Task: estimate the harmonic transition-state theory on RPBE//rev-vdW-DF2 result for the dissociation of adsorbed CH2CH(CH2)O into adsorbed CH2CHCH2 and O on Mo(111).
Answer: log10 of the forward rate constant in s⁻¹ (200 °C) 9.7, log10 of the forward rate constant in s⁻¹ (300 °C) 10.4, log10 of the forward rate constant in s⁻¹ (400 °C) 10.9 and log10 of the backward rate constant in s⁻¹ (300 °C, per site at unit coverages) 0.2

Task: estimate the r²SCAN ΔSCF result for an O atom (of a hydroxyl; neighbours Ga at 1.84 Å (which has 4 O), In at 2.13 Å (5 O); H at 1.055 Å; 1.05 Å from the defect) at an O vacancy holding two H (charge +2; as one H on metal and a hydroxyl; the missing O was bonded to 3 In; nearest metals In at 2.0 Å, In at 2.1 Å, In at 2.3 Å, Zn at 3.1 Å and In at 3.2 Å) in InGaZnO4 with an amorphous structure (remark: a learned potential made the glass; without the cell's charged background, about 0.2 eV higher per unit of positive charge).
Answer: core-level O 1s binding-energy shift (relative to its element's mean in the defect-free film) 1.14 eV